Calculated properties

We ran DFT (PBEsol) on Hg2Zn2Se3Te in Cm (-1.2% biaxial strain in the (001) plane) and found that its calculated band gap E<sub>g</sub> is 0.00 eV.